Simulation summary

r²SCAN+rVV10 run on monoclinic VCuCaTe₃ (P2₁/m) finished: volume magnetization μ0M = 0.16 T, P(EF) = 80 %
r²SCAN+rVV10 run on triclinic C₃₆H₃₄N₂NiO₆ (P-1) finished: volume magnetization μ0M = 0.031 T
r²SCAN+U run on rhombohedral MoUCa₂O₆ (R3) finished: volume magnetization μ0M = 0.34 T
r2SCAN meta-GGA run on tetragonal PtPd₆Mg₂ (P4₂/mnm) finished: volume magnetization μ0M = 0.043 T, P(EF) = -37 %
r2SCAN meta-GGA run on trigonal PtRh₂Ba₆ (P-31m) finished: volume magnetization μ0M = 0.029 T, P(EF) = -13 %
r²SCAN+U run on SrWF6 (R-3) finished: volume magnetization μ0M = 0.17 T
r²SCAN+rVV10 run on orthorhombic MnCuBaTe₃ (Cmcm) finished: volume magnetization μ0M = 0.28 T, P(EF) = 78 %
r2SCAN meta-GGA run on triclinic Mn₈WTa₃ (P1) finished: volume magnetization μ0M = 0.11 T, P(EF) = 22 %